Calculated properties

[PBE+D3(BJ)] S3 Sb4 Se3 [Pmn21, no. 31], (010) plane strained biaxially by -1.6% (remark: doubtful: the k-points may have missed a band edge, or a crossing of bands): electron effective mass = 0.41 m_e
[PBEsol] Mg1 O3 Zn2 [Cmc21, no. 36] (remark: doubtful: the differences between the cells may be largely numerical noise or rounding): electron effective mass = 0.23 m_e